Simulation summary

Within r²SCAN, KPu(AsO₄)₂ in C2/m is found to have a density-of-states mass of conduction electrons of 16 m0, an effective density of states at the conduction band edge at 300 K of 1.6e+21 cm⁻³, an energy offset of the next same-spin conduction band of 0.10 eV, an absolute energy difference between the majority- and minority-spin conduction band edges of 0.93 eV, a hole effective mass m_h* of 3.4 m0 and a density-of-states mass m_d* for holes of 2.4 m0.
Within r²SCAN, cadmium metasilicate in C2/c is found to have a density-of-states mass of conduction electrons of 0.39 m0, an effective density of states at the conduction band edge at 300 K of 6.1e+18 cm⁻³, an energy separation between the two lowest conduction bands of 2.50 eV, a hole effective mass m_h* of 3.8 m0, a density-of-states mass m_d* for holes of 8.7 m0 and an effective valence band density of states (300 K) of 6.5e+20 cm⁻³.
SrAuF₆ in C2/m was studied in r²SCAN, where its density-of-states mass of conduction electrons equals 3.4 m0, its effective density of states at the conduction band edge at 300 K equals 1.6e+20 cm⁻³, its energy offset of the next same-spin conduction band equals 0.25 eV, its hole effective mass m_h* equals 8.9 m0, its density-of-states mass m_d* for holes equals 16 m0 and its effective valence band density of states (300 K) equals 1.5e+21 cm⁻³.
Ba₂(O₂)F₂ in C2/m was studied in r²SCAN, where its density-of-states mass of conduction electrons equals 2.9 m0, its effective density of states at the conduction band edge at 300 K equals 1.2e+20 cm⁻³, its energy separation between the two lowest conduction bands equals 0.81 eV, its hole effective mass m_h* equals 8.2 m0, its density-of-states mass m_d* for holes equals 16 m0 and its effective valence band density of states (300 K) equals 1.6e+21 cm⁻³.
CaBiO₃ in R3 was studied in r²SCAN, where its density-of-states mass of conduction electrons equals 15 m0, its effective density of states at the conduction band edge at 300 K equals 1.5e+21 cm⁻³, its energy separation between the two lowest conduction bands equals 2.07 eV, its hole effective mass m_h* equals 2.6 m0, its density-of-states mass m_d* for holes equals 7.3 m0 and its effective valence band density of states (300 K) equals 4.9e+20 cm⁻³.
Within r²SCAN, Cd2Ge3O8 in C2/m is found to have a density-of-states mass of conduction electrons of 0.27 m0, an effective density of states at the conduction band edge at 300 K of 3.4e+18 cm⁻³, an energy separation between the two lowest conduction bands of 3.83 eV, a hole effective mass m_h* of 2.2 m0, a density-of-states mass m_d* for holes of 3.7 m0 and an effective valence band density of states (300 K) of 1.8e+20 cm⁻³.
Within r²SCAN+rVV10, Rb₂AgYbCl₆ in Fm3̄m is found to have a density-of-states mass of conduction electrons of 5.4 m0, an effective density of states at the conduction band edge at 300 K of 3.2e+20 cm⁻³, an energy offset of the next same-spin conduction band of 4.11 eV, a hole effective mass m_h* of 1.1 m0, a density-of-states mass m_d* for holes of 5.6 m0 and an effective valence band density of states (300 K) of 3.3e+20 cm⁻³.
Within r²SCAN, Ba₃PbTa₂O₉ in P3̄m1 is found to have a density-of-states mass of conduction electrons of 3.9 m0, an effective density of states at the conduction band edge at 300 K of 1.9e+20 cm⁻³, an energy separation between the two lowest conduction bands of 0.00 eV, a hole effective mass m_h* of 0.61 m0, a density-of-states mass m_d* for holes of 0.58 m0 and an effective valence band density of states (300 K) of 1.1e+19 cm⁻³.
NaBeScTe₃ in Cmcm was studied in r²SCAN+rVV10, where its density-of-states mass of conduction electrons equals 0.73 m0, its effective density of states at the conduction band edge at 300 K equals 1.6e+19 cm⁻³, its energy separation between the two lowest conduction bands equals 0.17 eV, its hole effective mass m_h* equals 0.40 m0, its density-of-states mass m_d* for holes equals 0.88 m0 and its effective valence band density of states (300 K) equals 2.1e+19 cm⁻³.
SrBi4Fe4TiO15 in Cm was studied in r²SCAN+U, where its density-of-states mass of conduction electrons equals 3.6 m0, its effective density of states at the conduction band edge at 300 K equals 1.7e+20 cm⁻³, its energy offset of the next same-spin conduction band equals 0.01 eV, its hole effective mass m_h* equals 2.0 m0, its density-of-states mass m_d* for holes equals 2.7 m0 and its effective valence band density of states (300 K) equals 1.1e+20 cm⁻³.
Ce₂NiF₁₀·8H₂O in P2₁/c was studied in r²SCAN+U+rVV10, where its density-of-states mass of conduction electrons equals 33 m0, its effective density of states at the conduction band edge at 300 K equals 4.7e+21 cm⁻³, its energy offset of the next same-spin conduction band equals 0.00 eV, its absolute energy difference between the majority- and minority-spin conduction band edges equals 0.00 eV, its hole effective mass m_h* equals 20 m0 and its in-plane m_h* equals 13 m0.
Within r²SCAN+U, SrCa2CrF8 in Pmmm is found to have a density-of-states mass of conduction electrons of 20 m0, an effective density of states at the conduction band edge at 300 K of 2.2e+21 cm⁻³, an energy offset of the next same-spin conduction band of 1.28 eV, a density-of-states mass m_d* for holes of 26 m0, an effective valence band density of states (300 K) of 3.3e+21 cm⁻³ and an E(VB) − E(VB−1) in the spin channel of the valence-band maximum of 0.50 eV.
RbLuMo₂O₈ in P3̄m1 was studied in r²SCAN, where its density-of-states mass of conduction electrons equals 2.9 m0, its effective density of states at the conduction band edge at 300 K equals 1.2e+20 cm⁻³, its energy separation between the two lowest conduction bands equals 0.00 eV, its hole effective mass m_h* equals 9.4 m0, its density-of-states mass m_d* for holes equals 17 m0 and its effective valence band density of states (300 K) equals 1.7e+21 cm⁻³.
C9H17NO3 in P-1 was studied in r²SCAN+rVV10, where its density-of-states mass of conduction electrons equals 6.4 m0, its effective density of states at the conduction band edge at 300 K equals 4.1e+20 cm⁻³, its energy separation between the two lowest conduction bands equals 0.13 eV, its hole effective mass m_h* equals 15 m0, its density-of-states mass m_d* for holes equals 11 m0 and its effective valence band density of states (300 K) equals 9e+20 cm⁻³.
NaMgPSO3·9H2O in P21 was studied in r²SCAN+rVV10, where its density-of-states mass of conduction electrons equals 0.49 m0, its effective density of states at the conduction band edge at 300 K equals 8.6e+18 cm⁻³, its energy separation between the two lowest conduction bands equals 0.91 eV, its hole effective mass m_h* equals 7.4 m0, its density-of-states mass m_d* for holes equals 8.6 m0 and its effective valence band density of states (300 K) equals 6.4e+20 cm⁻³.
Within r²SCAN+rVV10, AuSbSe₂ in R3̄m is found to have a density-of-states mass of conduction electrons of 1.1 m0, an effective density of states at the conduction band edge at 300 K of 2.9e+19 cm⁻³, an energy separation between the two lowest conduction bands of 1.05 eV, a hole effective mass m_h* of 0.63 m0, a density-of-states mass m_d* for holes of 4.3 m0 and an effective valence band density of states (300 K) of 2.3e+20 cm⁻³.
RbMnO₂ in P1̄ was studied in r²SCAN+U, where its density-of-states mass of conduction electrons equals 6.2 m0, its effective density of states at the conduction band edge at 300 K equals 3.8e+20 cm⁻³, its energy offset of the next same-spin conduction band equals 0.00 eV, its hole effective mass m_h* equals 37 m0, its density-of-states mass m_d* for holes equals 15 m0 and its effective valence band density of states (300 K) equals 1.5e+21 cm⁻³.
Within r²SCAN+rVV10, C12H18S6 in R-3 is found to have a density-of-states mass of conduction electrons of 12 m0, an effective density of states at the conduction band edge at 300 K of 9.9e+20 cm⁻³, an energy separation between the two lowest conduction bands of 0.00 eV, a hole effective mass m_h* of 6.5 m0, a density-of-states mass m_d* for holes of 12 m0 and an effective valence band density of states (300 K) of 1.1e+21 cm⁻³.
C₃H₁₀N₂O₂ in Pna2₁ was studied in r²SCAN+rVV10, where its density-of-states mass of conduction electrons equals 2.4 m0, its effective density of states at the conduction band edge at 300 K equals 9.4e+19 cm⁻³, its energy separation between the two lowest conduction bands equals 0.00 eV, its hole effective mass m_h* equals 6.5 m0, its density-of-states mass m_d* for holes equals 9.6 m0 and its effective valence band density of states (300 K) equals 7.4e+20 cm⁻³.
Within r²SCAN, K₂Cu₂ThS₄ in C2/m is found to have a density-of-states mass of conduction electrons of 1.7 m0, an effective density of states at the conduction band edge at 300 K of 5.6e+19 cm⁻³, an energy separation between the two lowest conduction bands of 0.89 eV, a hole effective mass m_h* of 1.3 m0, a density-of-states mass m_d* for holes of 3.2 m0 and an effective valence band density of states (300 K) of 1.5e+20 cm⁻³.
Within r²SCAN, Na6HF5 in C2/m is found to have a density-of-states mass of conduction electrons of 2.4 m0, an effective density of states at the conduction band edge at 300 K of 9.5e+19 cm⁻³, an energy separation between the two lowest conduction bands of 1.67 eV, a hole effective mass m_h* of 9.8 m0, a density-of-states mass m_d* for holes of 12 m0 and an effective valence band density of states (300 K) of 1e+21 cm⁻³.
Within r²SCAN+rVV10, NaCaBiCl6 in P-31c is found to have a density-of-states mass of conduction electrons of 3.0 m0, an effective density of states at the conduction band edge at 300 K of 1.3e+20 cm⁻³, an energy separation between the two lowest conduction bands of 0.00 eV, a hole effective mass m_h* of 11 m0, a density-of-states mass m_d* for holes of 18 m0 and an effective valence band density of states (300 K) of 1.9e+21 cm⁻³.
Within r²SCAN+rVV10, Cs₂Ag₂CaBr₆ in C2/m is found to have a density-of-states mass of conduction electrons of 0.40 m0, an effective density of states at the conduction band edge at 300 K of 6.3e+18 cm⁻³, an energy separation between the two lowest conduction bands of 1.29 eV, a hole effective mass m_h* of 1.3 m0, a density-of-states mass m_d* for holes of 1.8 m0 and an effective valence band density of states (300 K) of 5.8e+19 cm⁻³.
Within r²SCAN, LiGe₂N₃ in Cmc2₁ is found to have a density-of-states mass of conduction electrons of 0.32 m0, an effective density of states at the conduction band edge at 300 K of 4.4e+18 cm⁻³, an energy separation between the two lowest conduction bands of 1.86 eV, a hole effective mass m_h* of 2.3 m0, a density-of-states mass m_d* for holes of 4.2 m0 and an effective valence band density of states (300 K) of 2.1e+20 cm⁻³.